Computed values

With rVV10, we obtain for a sheet of CoSeBr [C2/m] (2 layers) an ionization potential of 5.46 eV.
Calculations on a (0 0 1) slab of thallium nickelate [Pnma] (7.8 Å thick) with HISS yield an ionization potential of 7.47 eV.
With PBEsol, we obtain for the (010) surface of La2YIn3Te6 [C2/m] (20.0 Å film) an ionization potential of 3.38 eV.
Calculations on an ultrathin sheet of Sb6S4Se2Te3 [Cm] (1-layer) with HLE17 (remark: doubtful) yield an ionization potential of 6.40 eV.